Computed values

[PBEsol] Ni4Pd3PtSi8 (Pm), neutral point defect v_{Si} (site 5 of 6), 32 atoms per supercell, pure elements as reference: defect formation enthalpy ΔH_f = 1.6 eV
[HSE06] rhombohedral Po(10-10) slab, 6.9 Å thick film: density of electronic states g(E) within roughly 0.2 eV on either side of the Fermi level = 0.281 states/eV per atom
[PBEsol] Ta2Mo3 (P4/mmm): density of electronic states g(E) within roughly 0.2 eV on either side of the Fermi level = 0.542 states/eV per atom
[r²SCAN] Zn2SnAs3 (Cc), (010) surface, 18.3 Å film: vacuum work function = 5.5 eV
[PBEsol] β-TiBa2O4: length of lattice vector a = 6.102 Å, unit-cell parameter b = 7.614 Å, length of lattice vector c = 11.74 Å, interaxial angle β in the conventional cell = 117.3 deg
[r²SCAN+D3(BJ)-ATM] Ba4N2HBr (R-3m), (11-20) surface, 6.0 Å film: ionization energy = 2.4 eV
[r²SCAN+SOC] Cd4SSe3 (P3m1), neutral point defect v_{S} (site 2 of 2), 48 atoms per supercell, pure elements as reference (remark: doubtful: it includes the strain energy of another functional's geometry): defect formation enthalpy ΔH_f = 3.2 eV
[PBEsol] PdIrHfSc (F-43m), neutral point defect Hf_{Ir}, supercell size: 32 atoms: density of electronic states g(E) within roughly 0.4 eV on either side of the Fermi level = 0.761 states/eV per atom
[mBEEF] Pb4F7I (Cmcm), neutral point defect v_{Pb} (11-fold site), 24 atoms per supercell, pure elements as reference (remark: doubtful: it includes the strain energy of another functional's geometry): defect formation enthalpy ΔH_f = 5.8 eV
[HSE06] RbBS3 (P21/c), K dopant on a Rb site, substituted fraction x = 1/8: energy of substitution = 0.1 eV
[r²SCAN] PdBaN (P42/mmc), neutral point defect H_{i}, supercell size: 24 atoms: density of electronic states g(E) within roughly 0.4 eV on either side of the Fermi level = 0.439 states/eV per atom
[OFR2] MoCoAs2(10-10) slab (P63/mmc), 14.8 Å thick film: vacuum work function = 4.8 eV
[HSE06] BiSrBaF2(100) slab (I4mm), 8.2 Å thick film (remark: doubtful: it includes the strain energy of another functional's geometry): γ_surf = 0.6 J m-2
[r²SCAN] AlTa2(101) slab (I4/mcm), 17.8 Å thick film: ⟨d_NN⟩ = 2.649 Å, height difference between the highest and lowest nuclei in the film = 16.43 Å, smallest interatomic separation = 2.552 Å
[BLYP] Au2Nb (P6/mmm): density of electronic states g(E) within roughly 0.4 eV on either side of the Fermi level = 0.468 states/eV per atom
[r²SCAN] wurtzite CdTe, point defect Be_{Cd}, substitution level 1/18: energy of substitution = 0.5 eV
[PBEsol+DMFT] La3MnGaSe7 (P63) (remark: not the ground state): largest paramagnetic-state d-shell local moment at long times = 4.742 μB, largest instantaneous d-shell moment m_inst = 4.770 μB
[r²SCAN+rVV10+SOC] Rh5VHf2 (Pbam), point defect Ti_{Hf}, substitution level 1/8: density of electronic states g(E) within roughly 0.4 eV on either side of the Fermi level = 0.652 states/eV per atom
[r²SCAN] Ag4YLa3O4 (I4mm): theoretical density = 6.744 g cm⁻³, ⟨d_NN⟩ = 2.503 Å, length of lattice vector a = 5.641 Å, length of lattice vector c = 15.49 Å, mean interatomic distance between lanthanum and its 4 nearest neighbouring atoms = 2.361 Å, mean interatomic distance between yttrium and its 4 nearest neighbouring atoms = 2.227 Å
[HISS] Sc2Ti2Sn2O (I4/mmm), (100) surface, 10.3 Å film: density of electronic states g(E) within roughly 0.2 eV on either side of the Fermi level = 0.596 states/eV per atom
[r²SCAN] Ni3La4O8 (I4/mmm), point defect Zn_{Ni} (site 1 of 2), substitution level 1/6 (remark: doubtful: the cells may be in different spin or electronic states, so their differences needn't come from the stated change): energy of substitution = -1.4 eV
[WC] Ag2Te3S (Cc), (010) surface, 6.0 Å film (remark: doubtful: it includes the strain energy of another functional's geometry): γ_surf = 0.4 J m-2
[RPA@PBEsol] Ni4FeHf (R3m) (remark: doubtful: it includes the strain energy of another functional's geometry): ΔH_f = -0.3 eV atom⁻¹
[r²SCAN] vacancy-ordered double perovskite Cs2TeBr6 (Fm-3m), point defect O_{Br}, substitution level 1/24: length of lattice vector a = 11.01 Å, mean dopant–nearest-neighbour distance = 1.808 Å, ΔV_atom/V_atom = -1.685 %
[r²SCAN+D3(BJ)-ATM+SOC] Ru (R-3m), neutral point defect H_{i}, supercell size: 36 atoms: density of electronic states g(E) within roughly 0.4 eV on either side of the Fermi level = 0.841 states/eV per atom
[HSE03] PtRh2Y (C2/m), point defect Ag_{Pt} (site 1 of 2), substitution level 1/9: density of electronic states g(E) within roughly 0.4 eV on either side of the Fermi level = 0.513 states/eV per atom
[PBEsol+DMFT] Sr3FeCu2O9 (P-3), neutral Sr vacancy (site 2 of 2), 45-atom cell: largest paramagnetic-state d-shell local moment at long times = 2.850 μB, largest instantaneous d-shell moment m_inst = 3.138 μB
[PBEsol+DMFT] CrTiAs (P-62m), point defect P_{As} (next to 6 Cr and 3 Ti), substitution level 1/9: largest paramagnetic-state d-shell local moment at long times = 0.346 μB, largest instantaneous d-shell moment m_inst = 1.986 μB
[HSE06] CrMo4(110) slab (I4/m), 4.9 Å thick film: theoretical band gap = 0.0 eV
[PET-OMAD-S (machine-learned potential)] NaLa2TlTe4 (P2/m), neutral La interstitial, 32-atom cell, from the pure elements: defect formation enthalpy ΔH_f = -0.3 eV
[TM] MoZrCN (P3): density of electronic states g(E) within roughly 0.4 eV on either side of the Fermi level = 0.464 states/eV per atom
[BEEF-vdW] InGaB2As4 (P1), (010) surface, 7.4 Å film: ionization energy = 5.2 eV